Computed values

We ran LAK with a full core hole on r2SCAN geometries on an O atom (neighbours Ga at 1.84 Å (which has 4 O), Ga at 1.89 Å (4 O), Ga at 1.92 Å (4 O); 2.33 Å from the defect) at an O vacancy (charge +2; the missing O was bonded to 3 Ga; nearest metals Ga at 1.9 Å, Ga at 2.2 Å, Ga at 2.3 Å, Ga at 3.0 Å and Ga at 3.5 Å) in amorphous Ga-Zn oxide (Ga:Zn = 5:1) (1 eV broadening, energy scale calibrated to ZnO's measured peak) (remark: not checked against measurements; a learned potential made the glass) and found that its σ_peak (O K-edge absorption, 1st of 2 peaks) is 1.26 Mb and its O K-edge XAS peak cross-section (peak 2 of 2) is 0.87 Mb. When interstitial W (W_i) in cristobalite-like GeSe2 (I-42d) (best-case growth conditions for incorporation, μ_W = -1 eV with the elemental standard state as zero) is calculated with r2SCAN+rVV10 with HSE06 band edges (remark: a lower state may be missing; not checked against measurements), the formation energy at the VBM for charge state -4 is 11.49 eV and the energy of defect formation with the Fermi level at the gap centre is 3.89 eV. When Ga on Ge's site in rutile GeO2 (P42/mnm) (charge 0, spin 1/2, about Cs symmetry, nucleus: Ge with 6 O at 1.83 to 2.00 Å, 2.0 Å from the atom with the most spin) is calculated with HSE (remark: the isotropic part lacks core polarization), the ⁷³Ge A-tensor principal component with the smallest absolute value is 5.64 MHz, the intermediate-magnitude principal value of the ⁷³Ge hyperfine tensor is 5.82 MHz and the ⁷³Ge A-tensor eigenvalue of largest magnitude is 6.27 MHz. When the reaction HfBr4(g) + 1/2 Si2Cl6(g) + 7/2 H2(g) → HfSi(s) + 4 HBr(g) + 3 HCl(g) is calculated with r2SCAN+rVV10//rev-vdW-DF2 (remark: this method missed its lab check, putting depositions too far uphill), the electronic energy of reaction is 6.37 eV, the thermodynamic driving force as ΔG of reaction at 200 °C, each gas at 1 bar is 4.94 eV, the thermodynamic driving force as ΔG of reaction at 300 °C, each gas at 1 bar is 4.65 eV and the thermodynamic driving force as ΔG of reaction at 400 °C, each gas at 1 bar is 4.37 eV. We ran HSE on a regular C-C bond with an added F atom near the SiO2/polar-face 4H-SiC interface (model 4) (at a depth of 1.1 Å in 4H-SiC, measured from interface 1 between its Si face (0001) and SiO2) (remark: one site in one model; the passivant doesn't stay bonded at the defect; its depth differs with its charge; not checked against measurements) and found that its dissociation energy to interstitial F 7.2 Å inside the 4H-SiC, Fermi level at the middle of the 4H-SiC band gap is 2.71 eV and its binding energy (positive if bound) relative to interstitial F 7.2 Å into the 4H-SiC, Fermi level at the CBM of 4H-SiC is 2.71 eV. We ran HSE06 on r2SCAN geometries on a Zn atom (bonded to 5 O; 2.78 Å from the defect) at interstitial H (charge +1; as a hydroxyl; nearest metals Zn at 2.4 Å, Zn at 2.5 Å, Zn at 2.5 Å, Zn at 2.6 Å and Zn at 2.8 Å) in amorphous Ga-Zn oxide (Ga:Zn = 1:5) (remark: such values missed their lab check; a learned potential made the glass; includes a lasting rearrangement of the glass) and found that its C_Q (e²qQ/h) of ⁶⁷Zn is 25.0 MHz. When interstitial H near the Al2O3/Ge(001) interface (0.3 Å into the Ge from interface 2, the lower (001) face of Ge against Al2O3, bonded to 1 O at charge +1, bonded to 1 O at charge -1) is calculated with HSE (remark: one site in one model; its rebonding leaves an atom further out short of a bond; the H stays a proton, with its electrons on the stack's own atoms; its depth differs with its charge; this method missed its lab check), the U_eff (q = 0) is -3.76 eV. When the band of the C-H stretch of CH3 bonded to N (the lower in wavenumber of 2 such; 2 modes per cell) at the reacting site before the step SiMe3* → SiMe2* + Me* (earlier: SiMe3(NMe2) dissociates at its bond to NMe2) on bare ruthenium (0001) substrate (lateral cell size 1.0 nm²) is calculated with rev-vdW-DF2 (remark: such values missed their lab check in r2SCAN+rVV10), the intensity-weighted mean harmonic frequency is 2735 cm-1. We ran HSE06-D3(BJ)//r2SCAN+rVV10 on the reaction SiH2* → SiH* + H* (decomposition of an adsorbed fragment; the group's H moves to a surface Ge atom that is bonded to its site) bridging neighbouring atoms of two dimers in one row (Ge and Ge) on otherwise bare Ge(001)-(2×1) strained −3.0% in plane (2.41 nm² slab cell) (remark: r2SCAN+rVV10 missed its lab check on barriers; a state with two lone dangling bonds may have a lower, spin-polarized form) and found that its E_act is 1.24 eV and its reverse barrier height Eb,rev is 0.71 eV. When the reaction RhF6* → RhF5* + F* on Rh(111) precovered with 9.9 Si per nm² (1.01 nm² cell) is calculated with harmonic transition-state theory on rev-vdW-DF2 (remark: this method missed its lab check on clean surfaces' barriers; may be too fast, as any rise to the separated fragments isn't counted; further bonds break past the saddle), the log10 of the reactive sticking probability at 300 °C is 0.0. When Ba on Pb's site in tetragonal PbTiO3 (P4mm) (with the pure elements as reservoirs) is calculated with HSE (remark: not checked against measurements), the energy of defect formation with the Fermi level at the gap centre is -4.24 eV, the defect charge state q (EF at midgap) is 0.00 e and the formation energy at the VBM for charge state 0 is -4.24 eV. When interstitial H near the interface of Si3N4 on the polar faces of GaN (1.0 Å inside the amorphous Si3N4 from interface 1, where it meets the Ga face (0001) of GaN, charge +1 geometry bonded to 1 N, charge -1 geometry bonded to 1 Si) is calculated with TASK (remark: one site in one model; one charge is only metastable; the defect moves or rebonds away from this site; the same calculation in HSE06 missed its lab check), the +1/0 trap level above the GaN valence band edge is 3.90 eV. When the etch step (*Ge)2(*SiH)Ge• + XeF2(g) → (*Ge)2(*SiH)GeF + XeF(g) (the dangling bond taking F from XeF2) on Si0.5Ge0.5(100)-(2×1):H (one H per dimer atom) (periodic slab with a lateral area of 1.22 nm²) is calculated with r2SCAN+rVV10 (remark: its k-points omit Γ, so the gap may be too wide; one random arrangement of the alloy), the calculated pre-reaction bandgap of the thin slab with surface states is 0.89 eV. When tetragonal (P42/nmc) ZrO2 with La on 6.25% of the cation sites and Ta on 6.25% of the cation sites (clamped to the polar phase's (001) plane at +2% biaxial strain, in its own lowest orientation, one quasi-random Zr28La2Ta2O64 cell) is calculated with DFT-LDA (remark: the same calculation in r2SCAN+rVV10 missed its lab check; the tetragonal cell is distorted, and is tetragonal only on average), the energy referenced to the polar Pca21 film is 9.2 meV per formula unit. When the band of the bend of OH bonded to two Hf (mixed with the bend of OH bonded to three Hf; the 4th highest in wavenumber of 4 such; one mode per cell) at the reacting site after the step O-H* + HfCl4 → O-HfCl3* + HCl on hydroxyl-covered monoclinic HfO2(001) with 7.6 bridged OH groups per nm² (lateral cell size 1.1 nm²) is calculated with rev-vdW-DF2 (remark: such values missed their lab check in r2SCAN+rVV10; the product may have lower forms; less sure, as it couples to atoms that were held), the harm. freq. is 607 cm-1. When a Ga atom (bonded to 4 O at 1.83 to 1.87 Å; 2.6 Å from the defect's centre; 6.1 Å into the amorphous In3GaZn2O8 from the interface) at an O vacancy (charge 0; 6.8 Å into the amorphous In3GaZn2O8 from the interface) in a stack of amorphous Al2O3 on amorphous In3GaZn2O8 is calculated with PBEsol ΔSCF on HSE06 geometries (remark: atoms' shifts narrowly missed their lab check; one small model of the interface; includes a wider rearrangement of the stack; atoms move off their sites), the Ga 2p BE shift (reference: mean peak position inside the amorphous In3GaZn2O8, defect absent) is -0.35 eV, the initial-state component of the Ga 2p binding-energy shift, referenced to the average peak position inside the pristine a-In3GaZn2O8 is -0.33 eV and the core-hole screening part of the gallium 2p XPS peak shift from the mean position inside the defect-free amorphous In3GaZn2O8 layer is -0.02 eV. We ran r2SCAN+rVV10 on the reaction O-In(NMe2)2* + H2O → O-In(NMe2)(OH)* + HNMe2 (co-reactant's ligand exchange; following O-H* + In(NMe2)3 → O-In(NMe2)2* + HNMe2; the grafted In is bonded to one O and one OH of the surface) on hydroxylated wurtzite ZnO(0001), with 5.6 bridging OH per nm² (1.08 nm² cell) (remark: the polar slab has an unscreened field; the reference surface relaxed to a lower form) and found that its ΔE_ZPE of the barrier from an intermediate is -0.02 eV, its ΔZPE of the transition state relative to the separated reactants is 0.09 eV, its change in zero-point energy on adsorption, before reaction is 0.15 eV and its ZPE contribution to the overall reaction energy, with reactants and products both at infinite separation is 0.13 eV. When an O atom (bonded to 3 Ga at 1.91 to 1.98 Å) in Ga2O3 with an amorphous structure (quenched sample no. 6, free of defects) is calculated with LAK on r2SCAN geometries (remark: such values missed their lab check; a learned potential made the glass), the ¹⁷O quadrupolar coupling constant C_Q is 3.55 MHz. We ran r2SCAN on HSE06 geometries on a B–B defect pair (BSi–BSi) in sinoite (Si2N2O) (charge -1, spin 1/2, about C1 symmetry, nucleus: O with 2 Si at 1.62 to 1.63 Å, 2.82 Å from the atom with the most spin) (remark: in a test radical the isotropic part was over 25% off the all-electron value) and found that its isotropic ¹⁷O hyperfine constant A_iso is -4.22 MHz and its electron–nuclear dipolar coupling constant T for ¹⁷O (A∥ = A_iso + 2T) is -3.50 MHz. We ran r²SCAN on an O atom (bonded to 3 In and 1 Ga; 3.29 Å from the defect) at an O vacancy holding one H (charge +1; as H on metal; the missing O was bonded to 3 In and 1 Zn; nearest metals In at 2.2 Å, In at 2.3 Å, Zn at 2.5 Å, In at 2.6 Å and Ga at 3.3 Å) in amorphous In-Ga-Zn oxide (In:Ga:Zn = 4:1:1) (remark: not checked against measurements; a learned potential made the glass; without the cell's charged background, about 0.2 eV higher per unit of positive charge; with the core hole its sign may differ) and found that its initial-state contribution to the O 1s binding energy shift from the average over O atoms in the defect-free film is -0.22 eV and its O 1s binding energy shift in the initial-state approximation, relative to the same atom without the defect is 0.12 eV. When one impact of a neutral 25 eV Ar atom on clean MgO(100) surface (incident along the normal, aimed at a point 0.1 Å from the middle of the widest gap between the top atoms, on a line that passes 1.40 Å from O at the top and 1.45 Å from Mg at the top, slab at 0 K, at the moment of the greatest force on the projectile) is calculated with PBEsol on r2SCAN geometries (remark: not checked against measurements; one trajectory, not a mean), the relative potential energy (reference: substrate at rest, projectile far from the surface) is 10.99 eV. When gaseous RhBr2 (name: rhodium dibromide) is calculated with G0W0@ωB97X-D3(BJ)//ωB97X-D3(BJ) (remark: not checked against measurements), the binding energy of occupied level 1, counted from the highest, with levels of like energy grouped is 10.1 eV, the binding energy of occupied level 2, counted from the highest, with levels of like energy grouped is 10.3 eV, the binding energy of occupied level 3, counted from the highest, with levels of like energy grouped is 10.6 eV, the binding energy of occupied level 4, counted from the highest, with levels of like energy grouped is 10.7 eV, the binding energy of occupied level 5, counted from the highest, with levels of like energy grouped is 11.3 eV and the binding energy of occupied level 6, counted from the highest, with levels of like energy grouped is 11.3 eV. When a Si atom (bonded to 4 O at 1.57 to 1.74 Å; 2.3 Å from the defect's centre; 2.3 Å into the amorphous SiO2 from the interface) at interstitial H (charge +1; 1.2 Å into the amorphous SiO2 from the interface) in a stack of film of SiO2 on (110) Si0.75Ge0.25 fully strained to Si is calculated with r2SCAN ΔSCF on HSE06 geometries (remark: atoms' shifts narrowly missed their lab check; one small model of the interface; the frozen core made Si's shifts 12% too large in test molecules; includes this model's interface dipole), the Si 2p CLS vs. the mean BE in the defect-free Si0.75Ge0.25 interior is 4.88 eV. When the reaction CH3* + O* → CH2* + OH* on Ir(100) is calculated with harmonic transition-state theory on RPBE//rev-vdW-DF2, the log10 of the reverse rate constant in s⁻¹ at 300 °C, per site at unit coverages is 3.0. When a shorted capacitor of polar (Pca21) HfO2 (001) between Zr(0001) electrodes (8 cation planes thick, hcp Zr strained to fit the film, abrupt single-domain model, polarization counted from cubic fluorite) is calculated with TASK on r2SCAN+rVV10 geometries (remark: the same calculation in r2SCAN+rVV10 missed its lab check; the electrode is strained by up to 7.1%; an electrode reconstructed; includes any change in the interface's bonding), the ΔΦB for electrons (P away from electrode − P toward electrode) is -0.18 eV. We ran HSE06-D3//r2SCAN+rVV10 on W(NtBu)2(NMe2)2 adsorbed on Si(100)-(2×1), with one F on each dimer atom (molecular adsorption, coverage 0.42 nm⁻²) (remark: not checked against measurements; at best metastable, as a reacted form is lower in r2SCAN+rVV10) and found that its Ead (negative values indicate attraction to the surface) is -1.00 eV. When an O atom (bonded to 2 In and 2 Zn; 3.20 Å from the defect) at an O vacancy with one H 3.6 Å away (charge -1; as H on metal; the missing O was bonded to 1 In, 2 Ga and 1 Zn; the metals nearest to the vacant site are Ga at 1.3 Å, In at 1.7 Å, Zn at 2.7 Å, Ga at 3.1 Å and Zn at 3.3 Å) in amorphous In-Ga-Zn-O (In:Ga:Zn = 2:1:3) is calculated with HSE06 on r2SCAN geometries (remark: such values missed their lab check; a learned potential made the glass; metals trap two of the electrons, and in HSE06 such forms are almost never as stable as charge +1), the ¹⁷O quadrupolar coupling constant C_Q is 3.13 MHz. When polar orthorhombic (Pca21) Hf0.5Zr0.5O2 with Sn on 6.25% of the cation sites (uniform switching with polar-spacer interchange, (001) film, ε_biax = 0%, one quasirandom Hf15Zr15Sn2O64 cell) is calculated with r²SCAN (remark: the same calculation in r2SCAN+rVV10 missed its lab check; real films switch at far lower fields), the intrinsic coercive field from the maximum slope of the switching path, forward is 13.1 MV/cm and the intrinsic switching field from the maximum slope of the energy path, backward is 13.0 MV/cm. When Rh at the Al position (RhAl) in alpha-Al2O3 (charge -2, spin 1, about C3 symmetry, nucleus: O with 3 Al at 1.76 to 1.88 Å and 1 Rh at 2.13 Å, 2.13 Å from the atom with the most spin, mean of 3 alike) is calculated with HSE, the ¹⁷O principal hyperfine coupling constant (smallest in magnitude) is -18.5 MHz, the principal component of A(¹⁷O) with the second-largest magnitude is -18.7 MHz, the principal component of A(¹⁷O) with the largest absolute value is -33.1 MHz and the A_iso^core(¹⁷O) is 3.06 MHz. When Ni at the Hf position (NiHf) in tetragonal HfSiO4 (I4_1/amd) (charge -1, spin 3/2, about Cs symmetry, nucleus: Ni with 6 O at 1.99 to 2.13 Å, part of the defect and with the most spin) is calculated with PBEsol on HSE06 geometries (remark: transition-metal guests' couplings missed their lab check; the orbital term is left out, and may be large), the ⁶¹Ni anisotropic hyperfine interaction constant b (A∥ = a + 2b) is 13.7 MHz. We ran r²SCAN on an unsupported (110) film with a thickness of 0.7 nm, made of cubic Nb (Im-3m) (thickness: 3 atomic layers, adsorbate: O (ordered, top side only), coverage: 6.4 atoms/nm²) and found that its adsorbate height h_O measured from the film's topmost atom is 1.11 Å and its shortest O(ads)–Nb interatomic distance is 2.09 Å. When In on Au's site in AuAl2 (Fm-3m) (rich limits set by the pure elements or spontaneous vacancies, ignoring other compounds) is calculated with RPBE on r2SCAN geometries (remark: not checked against measurements), the solution energy of In under Au-rich conditions, relative to bulk In is 2.36 eV and the solution energy of In under Al-rich conditions, relative to bulk In is 1.11 eV.